Calculated properties

According to DFT-HSE06, As₉In₈Lu (Cm) (close pair) has a d_min(Lu–Lu) of 4.329 Å.
According to DFT-r2SCAN, LuTi7Co8 (Cmmm) (middle pair) has a d_min(Lu–Lu) of 4.270 Å.
According to DFT-r2SCAN, As₆Ca₅LuSr₃ (C2/m) (far pair) has a d_min(Lu–Lu) of 6.227 Å.
According to DFT-r2SCAN, Cd₈LuS₉ (Cm) (middle pair) has a d_min(Lu–Lu) of 5.955 Å.